formula, space group, case, method, remark, l = 1 component of the spin population in the atom's PAW sphere [electrons]
ordered Hf0.5Zr0.5O2, Pc, "yttrium–tungsten complex (YHf–WHf), polar orthorhombic phase, Hf and Zr in alternate (001) planes, charge -1, spin 1, about C1 symmetry, nucleus: O with 1 W at 2.04 Å, 1 Hf at 2.13 Å and 1 Zr at 2.15 Å, 2.04 Å from the atom with the most spin", HSE06, -, 0.019
rutile GeO2, -, "substitutional molybdenum impurity at the germanium site (MoGe), charge +1, spin 1/2, about D2h symmetry, nucleus: O with 2 Ge at 1.89 to 1.94 Å and 1 Mo at 1.94 Å, 1.94 Å from the atom with the most spin, mean of 4 alike", HSE06, -, -0.008
HfO2, Pca21, "C on O's site next to Ti on Hf's site, charge -1, spin 1/2, on the O site with 3 Hf at a mean 2.10 Å, about C1 symmetry, nucleus: O with 3 Hf at 2.08 to 2.18 Å and 1 Ti at 2.38 Å, 2.79 Å from the atom with the most spin", HSE06, this charge is never the stable one; the electron may be partly the host's own, 0.020
α-Al2O3, -, "silicon–chlorine complex (SiAl–ClO), charge -1, spin 1/2, about C1 symmetry, nucleus: O with 4 Al at 1.87 to 1.98 Å, 2.72 Å from the atom with the most spin", HSE06, -, 0.013
MgO, -, "vacancy–sodium complex (VMg–NaMg), charge -1, spin 1, about C2v symmetry, nucleus: O with 6 Mg at 2.09 to 2.16 Å, 2.78 Å from the atom with the most spin, mean of 2 alike", HSE06, -, 0.060
monoclinic ZrO2, P2_1/c, "oxygen–silicon complex (O_{i}–Si_{Zr}), charge -1, spin 1/2, about C1 symmetry, nucleus: O with 3 Zr at 2.09 to 2.15 Å, 2.66 Å from the atom with the most spin", HSE06, this charge is never the stable one, 0.011
AlN, -, "sulfur–lithium complex (SN–LiAl), charge +2, spin 3/2, about C3v symmetry, nucleus: N with 3 Al at 1.90 to 1.94 Å and 1 Li at 2.05 Å, with the most spin, mean of 3 alike", HSE06, the ground state is unsure, 0.502
beta-Ga2O3, -, "vacancy–titanium complex (VGa–TiGa), charge +1, spin 1/2, on the Ga site with 4 O at a mean 1.84 Å and the Ga site with 4 O at a mean 1.84 Å, about C2 symmetry, nucleus: O with 4 Ga at 1.88 to 2.10 Å, 2.79 Å from the atom with the most spin, mean of 2 alike", HSE06, the ground state is unsure; may be spin-contaminated, 0.018
ZnO, -, "tin–copper complex (SnZn–CuZn), charge +2, spin 1/2, about C1 symmetry, nucleus: O with 1 Cu at 1.91 Å and 3 Zn at 1.97 to 2.00 Å, 1.91 Å from the atom with the most spin", HSE06, -, 0.075
h-BN, P6_3/mmc, "nitrogen–beryllium complex (NB–BeB), at the measured lattice, charge 0, spin 1/2, about Cs symmetry, nucleus: N with 3 N at 1.34 to 1.40 Å, part of the defect and with the most spin", HSE06, -, 0.363
GaN, -, "lithium–iron complex (LiGa–FeGa), charge +1, spin 3, about Cs symmetry, nucleus: N with 3 Ga at 1.95 to 1.96 Å and 1 Li at 2.20 Å, 3.85 Å from the atom with the most spin, mean of 2 alike", HSE06, may be spin-contaminated, 0.504
beta-Si3N4, -, "substitutional palladium impurity at the silicon site (PdSi), charge -3, spin 1/2, about C1 symmetry, nucleus: N with 2 Si at 1.65 Å and 1 Pd at 2.13 Å, 2.13 Å from the atom with the most spin", HSE06, -, 0.094
c-In2O3, -, "nitrogen–magnesium complex (NO–MgIn), charge +2, spin 1, on the In site with 6 O at a mean 2.19 Å, about C1 symmetry, nucleus: O with 1 N at 1.26 Å and 1 Mg at 2.16 Å, 1.26 Å from the atom with the most spin", HSE06, -, 0.446
cubic Y2O3, Ia-3, "Mn on Y's site, charge -1, spin 5/2, on the Y site with 6 O at a mean 2.28 Å, about S6 symmetry, nucleus: O with 3 Y at 2.22 to 2.29 Å and 1 Mn at 2.30 Å, 2.3 Å from the atom with the most spin, mean of 6 alike", HSE06, -, 0.020